Within PET-MAD-S 1.6+D3(BJ) (machine-learned potential), bismuth selenide bromide [P6₃mc] (biaxially strained by +1.5% in the (0001) plane) is found to have a lowest ω_opt(Γ) (< 0 if imaginary) of 20.06 cm⁻¹.
Within PBEsol, ZrMoHfCN₂ [Cmcm] (at 16 GPa) is found to have an electronic DOS in a window of about ±0.4 eV centered on the Fermi energy of 0.496 states/eV per atom.
Within PBEsol, intermetallic TiCu₃ [P6₃/mmc] (remark: without LO-TO splitting) is found to have an ω_max(Γ) of 263 cm⁻¹.
Within LAK, aluminium diboride [P6/mmm] is found to have an electronic DOS in a window of about ±0.4 eV centered on the Fermi energy of 0.116 states/eV per atom.
Within r2SCAN+SOC, ordered Nb₀.₅Ta₀.₅W₀.₅Mo₀.₅ [Cmm2] is found to have a formation energy from the elements of -0.1 eV/atom.
Au₂SrGeS₂Se₂ [C2] was studied in r2SCAN (remark: doubtful: it relaxed to a cell whose proportions differ from the given one's by over 8%), where its largest normal-mode wavenumber at the simulation cell's Brillouin-zone center equals 374.9 cm⁻¹.
Within HSE06+D3(BJ), LuBrI₂ [P2₁/m] (biaxially strained by +1.5% in the (010) plane, cell otherwise fixed) is found to have a theoretical minimum direct band gap of 3.425 eV, an E_strain of 1.348 meV per atom and a mean in-plane stress (negative in compression) of 0.391 GPa.
Within HSE06, BaTiN2 [I-42d] is found to have a theoretical Eg of 2.8 eV.
RbSbTe2 [R-3m] was studied in PET-OMat-S (machine-learned potential), where its elastic tensor component C44 equals 15.61 GPa, its νH equals 0.267, its aggregate compressional wave velocity VP equals 2.922 km/s, its transverse acoustic velocity vT in polycrystalline form equals 1.647 km/s and its Debye temperature ΘD from the average sound velocity equals 161.7 K.
Within r2SCAN, Ti₄SiO [P2/m] is found to have a mean atomic volume of 14 Å^3/atom.
molybdenum monophosphide [Cmcm] was studied in PET-MAD-S 1.6 (machine-learned potential), where its lowest ω_opt(Γ) (< 0 if imaginary) equals 74.93 cm⁻¹.
Within PET-OMat-S (machine-learned potential), intermetallic TaNb₂Mo₅ [I4/mmm] is found to have a lowest ω_opt(Γ) (< 0 if imaginary) of 144.9 cm⁻¹.
Within HSEsol, intermetallic Ru₂FePd₅ [I4/mmm] (remark: not the ground state; doubtful) is found to have a mean atomic volume of 14 Å^3/atom.
Within PBEsol, Al₂BP₃ [P3m1] (biaxially strained by -1% in the (0001) plane) is found to have a mean atomic volume of 17 Å^3/atom.
ScZnIn2 [P4/mmm] was studied in RPA@r2SCAN, where its formation energy from the elements equals -0.3 eV/atom.
BaClBr [Pnma] was studied in r2SCAN, where its cell length a equals 8.044 angstrom, its unit-cell edge length b equals 4.983 angstrom, its length of lattice vector c equals 10.10 angstrom, its ρ equals 4.145 g/cm3 and its mean NN distance equals 3.165 angstrom. In experiments on BaClBr (Pnma), the density is 4.5 g/cm³ (Eu-doped).